Simulation summary

IrCo2Ni2Al5 (P4mm) by HSE -> calculated E$_{gap}$ 0.00 eV
Hf$_4$SiN$_2$ (Cmcm), neutral native Hf interstitial, supercell of 42 atoms by HSE -> DOS within ~0.4 eV of E$_F$ 0.283 states/eV per atom